Calculated properties

PET-MAD, on structures that it relaxed and DFT didn't gives the (001) surface of NbWNi6 (Pmm2) (remark: on the first side of (001), S next to Ni, H to Nb and Ni) an energy of H2S's fragments side by side by a learned potential, which relaxed the structures of -2.34 eV.